* isolated neutral Ar–Sr diatomic system, lowest-energy state found, zero impact parameter, as a function of c.m. collision energy: scalar-relativistic MP2 (remark: not checked against measurements) turning-point distance for a collision energy of 1 eV 2.496 Å, turning-point distance for a collision energy of 3 eV 2.144 Å, turning-point distance for a collision energy of 10 eV 1.788 Å, turning-point distance for a collision energy of 30 eV 1.454 Å, turning-point distance for a collision energy of 300 eV 0.809 Å, turning-point distance for a collision energy of 1000 eV 0.544 Å
* La4Sb3 (I-43d), r2SCAN structure: r2SCAN + Boltzmann transport with a constant mean free path (remark: not checked against measurements; without dispersion, so weakly bound layers or chains may lie too far apart) three-axis average of the transverse orbital MR at a field-mean free path product of 100 T nm 2.4 %, three-axis average of the transverse orbital MR at a field-mean free path product of 1000 T nm 62 %, orbital Δρ∥/ρ0 averaged over three axes at Bℓ = 100 T·nm 1.3 %, orbital Δρ∥/ρ0 averaged over three axes at Bℓ = 1000 T·nm 12 %
* amorphous 1:1:2 indium-gallium-zinc oxide, In atom (with a share of the trapped electrons; neighbours O at 2.12, 2.16, 2.19 and 2.48 Å; nearest metal Zn at 2.58 Å; 1.81 Å from the defect) at an O vacancy (charge 0; the missing O was bonded to 3 In and 1 Zn; nearest metals In at 1.8 Å, Zn at 1.8 Å, In at 2.2 Å, In at 2.9 Å and Zn at 3.7 Å): r2SCAN ΔSCF (remark: not checked against measurements; a learned potential made the glass) XPS chemical shift ΔEb of the In 3d level relative to its mean in the defect-free film -0.14 eV
* rutile TiO2/ZrO2 (001) superlattice, period: 2 + 2 cation planes, stress: 0, space group: I-4, axes: ideal rutile, a ≤ b: r2SCAN+rVV10 (remark: not checked against measurements) unit cell parameter a 4.722 Å, unit cell parameter b 4.722 Å, length of lattice vector c 3.110 Å, formula-unit volume 34.67 Å³
* a-SiO2 (4.1 OH/nm²), reaction [C6H4N3]* + Ru(EtCp)2 → EtCp* + [C6H4N3]Ru(EtCp) (Ru(EtCp)2 = bis(ethylcyclopentadienyl)ruthenium) at a full inhibitor layer of benzotriazole (bound by benzotriazole + OH* → C6H4N3* + H2O; 2.1 per nm²), less one molecule per cell,, 10 Pa gas pressure, 1.45 nm² cell: transition-state theory on rev-vdW-DF2//r2SCAN+rVV10 (remark: not checked against measurements; from a constrained structure, not a true saddle; one patch of a glass that a learned potential made; the reference layer relaxed to a lower form; the slab has a lower form; with estimated vibrations) log10 of the first-order rate constant for reaction of the adsorbed species, in s⁻¹, at 250 °C -10.6
* p(2×2)-O/Ir(111) (0.25 ML, fcc hollow), surface O atom (bonded to Ir, and to C of the adsorbate; 0.8 Å above the adsorbate-free surface's top heavy atom) beside reacted pyridine (split into C5H4N (on Ir and O) and H (on Ir)), at a coverage of 0.98/nm²: RPBE ΔSCF on r2SCAN+rVV10 geometries (remark: its lab check passed, but had no case like this; other products may be lower) EB(O 1s) (EF = 0, calibrated to one experimental line) 530.80 eV
* Nb (Im-3m, no. 229), O in an interstitial position, most favorable position, O 6-fold coordinated by Nb, with respect to O in gaseous O2: r2SCAN+rVV10 on rescaled r2SCAN geometries (remark: the same calculation in r2SCAN missed its lab check on heats of solution) E_sol (no ZPE) -4.45 eV, zero-point-corrected dissolution energy (zero-point term from r²SCAN) -4.42 eV
* gas-phase dissociative electron attachment e⁻ + Se(OMe)2 → Se(OMe)⁻ + OCH3: r2SCAN-D4//ωB97X-D3(BJ) (remark: not checked against measurements) thermochemical threshold Eth(0 K) 0.48 eV
* gaseous LaCl3(OH2), name: aquatrichlorolanthanum: ωB97M-V//ωB97X-D3(BJ) Cl 3p character of the orbital vacated on vertical ionization 96 %, RMS radius of the vertically ionized orbital 2.5 Å
* gas-phase reaction Hf(NMe2)4(SMe2) → Hf(NMe2)4 + Me2S: r2SCAN-D4//PBE0-D3(BJ) (remark: not checked against measurements) bond dissociation enthalpy at 298 K 36.7 kJ mol⁻¹
* unsupported 5-cation-layer HfO2 (001) slab cleaved from the monoclinic P21/c phase, nothing adsorbed on either face: HSE06 on r2SCAN+rVV10 geometries (remark: not checked against measurements; the k-mesh can miss a band edge) energy from the valence band maximum to the vacuum level (average of both surfaces) 8.11 eV, average electron affinity (EA) of the top and bottom surfaces 2.85 eV, calculated band-gap energy (counting any surface states) 5.26 eV
* gaseous VI3, name: vanadium triiodide: ωB97X-D3(BJ) net atomic charge of vanadium in the Hirshfeld scheme 0.27 e, Hirshfeld (stockholder) charge of each I atom -0.10 e, unpaired spin population on vanadium from Hirshfeld analysis 2.00, Hirshfeld spin population ρ_spin of each I 0.01
* the gas-phase reaction AsMe2I → AsMe2 + I: ωB97M(2)//PBE0-D3(BJ) bond dissociation enthalpy at 298 K 224.5 kJ mol⁻¹
* gaseous MnO2, name: manganese dioxide: r2SCAN-D4//ωB97X-D3(BJ) (remark: not checked against measurements; the double hybrid and the other functionals disagree) E(neutral) − E(anion) at the anion's equilibrium geometry 2.31 eV
* gas-phase dissociative electron attachment e⁻ + SnMeF3 → SnMeF2⁻ + F: ωB97M-V//ωB97X-D3(BJ) (remark: not checked against measurements) thermochemical threshold Eth(0 K) 2.00 eV
* Ce-doped polar orthorhombic ZrO2 (Pca2₁) with Ce on 18.8% of cation sites, zero stress, one Zr26Ce6O64 SQS supercell, best unconstrained minimum-energy path found for switching 32 f.u.: r2SCAN+rVV10 (remark: not checked against measurements) energy barrier for polarization reversal 7.5 meV per formula unit